Computed values

Formula; Symmetry; Theory; Remark; Result
K2RhF6; P-3m1; r²SCAN; -; "electron density of states mass 9.5 m_e; effective density of conduction states at 300 K 7.4e+20 per cm³; distance to the next conduction band of its spin 2.22 eV; hole mass 12 m_e; hole density of states mass 16 m_e; effective density of valence states at 300 K 1.6e+21 per cm³"
Y6MnGe2S14; P3; r²SCAN; -; bulk modulus 64 GPa
PdSeF6; R-3; HSE; -; calculated band gap 2.94 eV
Y4Rh2Pd; R-3m; r²SCAN; -; resistivity times mean free path along worst axis 17.6 ×10⁻¹⁶ Ω m²
PdCu4Al2; I4/mmm; r²SCAN; metallic, and in good metals electrons carry most of the heat; "bulk over shear modulus 3.35; longitudinal sound speed 5.32 km/s; transverse sound speed 2.46 km/s; mean sound speed 2.77 km/s; Debye temperature 354 K; minimum lattice thermal conductivity 1.1 W/(m K)"
CrMnCo2; P4/mmm; r²SCAN; -; "colour CIELAB (L*) 78; colour CIELAB (a*) -3; colour CIELAB (b*) -4; colour CIELAB (C*) 5"
LiGaHfCl6; P-31c; r2SCAN+rVV10; -; "quadrupole coupling size (Ga) 1.48 MHz; highest NQR line (Ga) 0.742 MHz; field gradient Vzz (Hf) -0.45 ×10²¹ V/m²; field gradient's asymmetry (Hf) 0.00; quadrupole coupling size (Hf) 36.4 MHz; highest NQR line (Hf) 7.79 MHz"
Ti2Ta4W3; P-3m1; r²SCAN; -; "log moment slope with log volume 4.29; hydrostatic bulk modulus 210 GPa"
Rb3NbF8; P6_3mc; r²SCAN; -; "mean Bader charge (Rb) 0.92 e; mean Bader charge (Nb) 3.15 e; mean Bader charge (F) -0.74 e"
Ba2NiCl6; P21/c; r2SCAN+U+rVV10; -; "largest spin moment within a sphere 1.68 μB; mean spin splitting in the top 1 eV of filled states 0.013 eV; mean spin splitting in the bottom 1 eV of empty states 0.002 eV; best other order less best altermagnet 0.4 meV per magnetic atom"
V4W3Cr2; C2/m; r²SCAN; -; "colour CIELAB (L*) 81; colour CIELAB (a*) -1; colour CIELAB (b*) 0.00; colour CIELAB (C*) 1"
NaTlS2O7; P-1; r²SCAN; -; formation energy -1.56 eV/atom
SrMg2Bi2; C2/m; r2SCAN+rVV10; -; "quadrupole coupling size (Mg) 1.83 MHz; highest NQR line (Mg) 0.544 MHz; field gradient Vzz (Bi) 14.1 ×10²¹ V/m²; field gradient's asymmetry (Bi) 0.36; quadrupole coupling size (Bi) 144 MHz; highest NQR line (Bi) 23.8 MHz"
Fe3V2P6O24Te; P1; HSE; -; calculated band gap 0.65 eV
NbNi4Pt; F-43m; r²SCAN; -; "mean field temperature 110 K; Curie Weiss temperature 110 K"
LiMgSbO4; Imma; HSE; -; calculated band gap 4.44 eV
AgHg2AlTe4; I-42m; r2SCAN+rVV10; -; "mean Bader charge (Ag) 0.16 e; mean Bader charge (Hg) 0.18 e; mean Bader charge (Al) 1.98 e; mean Bader charge (Te) -0.62 e"
Ra2AcSbO6; R-3; r²SCAN; -; "electrons per atom (filled shells, Sb 5p) 1.2; band centre from the valence band top (filled shells, Sb 5p) -3.57 eV; electrons per atom (filled shells, O 2p) 5.1; band centre from the valence band top (filled shells, O 2p) -1.40 eV"
ZrTiCSe; P-6m2; r²SCAN; -; "colour CIELAB (L*) 70; colour CIELAB (a*) 0.00; colour CIELAB (b*) 12; colour CIELAB (C*) 12"
Sr2YCu3O6; P4/mmm; r²SCAN; -; "electron density of states mass 2.2 m_e; effective density of conduction states at 300 K 8e+19 per cm³; distance to the next conduction band of its spin 0.00 eV; hole mass 0.67 m_e; hole density of states mass 3.3 m_e; effective density of valence states at 300 K 1.5e+20 per cm³"
Y2Pt2Ga3; C2/m; r²SCAN; -; "absorption of a small sphere in water (400 to 700 nm) 19 μm²/μm³; absorption of a small sphere in water (700 to 1350 nm) 5.3 μm²/μm³"
PdCu5Ge2; Pbam; r²SCAN; -; "reflectance (450 nm) 45 %; reflectance (550 nm) 66 %; reflectance (633 nm) 77 %; reflectance (650 nm) 79 %"
RbTl5Cl6; C2/m; r2SCAN+rVV10; -; "elastic constant (C44) 16.2 GPa; elastic constant (C55) 16.2 GPa; elastic constant (C66) 9.2 GPa; elastic constant (C15) -9.9 GPa; elastic constant (C25) 9.9 GPa; elastic constant (C35) 0.0 GPa"
VMnFe4; P2/c; r²SCAN; -; states at the Fermi level 0.64 per eV per atom